DFT results

Crystal  System  Method  Remark  (-1/-2) charge transition level above the VBM of InP [eV]
P vacancy decorated with F near the Al₂O₃ on In-terminated InP(001) interface  2.0 Å inside InP from interface 1, the cation-terminated top InP (001) surface capped by Al₂O₃  HISS  one site in one model; one charge is only metastable; includes a wider rearrangement of the stack; the same calculation in HSE06 missed its lab check  2.00